Simulation summary

1. lithium zinc thiophosphate (space group I-4, #82), pressurized to 1 GPa: DFT-r2SCAN lowest q = 0 optical phonon frequency ν_opt (minus sign if imaginary) 87.65 1/cm, average high-frequency dielectric constant 4.613, long-wavelength refractive index n∞ averaged over polarisation directions 2.148, birefringence Δn (ne − no) 0.011
2. scheelite-type yttrium chromate(V), (001) plane strained biaxially by +1%: DFT-PBE net magnetic moment μ 0.17 Bohr magnetons per atom